Computed values

TiNbC2 in P4/mmm, +1.5% biaxial strain in the (001) plane
functional: DFT (r2SCAN)
density of states within about 0.2 eV of the Fermi energy: 0.311 states/eV per atom
average electron speed at the Fermi level: 6.725 10⁵ m/s

dhcp Co
functional: DFT (PBEsol)
density of states within about 0.2 eV of the Fermi energy: 0.910 states/eV per atom
average electron speed at the Fermi level: 3.275 10⁵ m/s
spin polarisation in the vicinity of the Fermi level: -64.82 %
largest single-site spin moment (m_max): 1.594 Bohr magnetons
observed: Co (phase not stated): ordered moment 1.71 μB (for Co, net of 3d and 4s parts, neutron diffraction)

V2MoRu3Si3 in Amm2, on the lattice of Ta2MoRu3Si3
functional: DFT (PBE)
density of states within about 0.2 eV of the Fermi energy: 1.056 states/eV per atom

SnCdSeTe in P4/mmm
functional: LAK
density of states within about 0.2 eV of the Fermi energy: 0.152 states/eV per atom
average electron speed at the Fermi level: 7.664 10⁵ m/s

RhAl3 in Pm-3m
functional: DFT (PBE)
density of states within about 0.2 eV of the Fermi energy: 0.329 states/eV per atom
modulus of rigidity (Hill average): 45.43 GPa
E_VRH: 122.8 GPa
second-order elastic constant C11: 203.5 GPa
second-order elastic constant C12: 104.5 GPa
second-order elastic constant C44: 42.90 GPa

ZrWSn2S4 in P-6m2
functional: rev-vdW-DF2
density of states within about 0.2 eV of the Fermi energy: 0.307 states/eV per atom

AlCu in P-6m2, +2.4% biaxial strain in the (0001) plane, other dimensions held
functional: PBEsol+D3(BJ)-ATM
density of states within about 0.2 eV of the Fermi energy: 0.253 states/eV per atom
strain energy per atom: 12.57 meV atom⁻¹
half-trace of the in-plane stress tensor (compression negative): 6.199 GPa

Hg2SSe in R-3m, on the lattice of Pb2SSe
functional: PW91
density of states within about 0.2 eV of the Fermi energy: 0.620 states/eV per atom
average electron speed at the Fermi level: 4.015 10⁵ m/s